Calculated properties

Q: What does DFT-PBE give for GaAlP2 [No. 156] (at 2 GPa)?
A: The lowest zone-centre optic mode frequency (negative when imaginary) is 89.91 cm-1.

Q: What does CHGNet 0.3.0 (machine-learned potential) give for Mn3SO6 [R-3] (remark: not the ground state)?
A: The lowest zone-centre optic mode frequency (negative when imaginary) is 105.0 cm-1.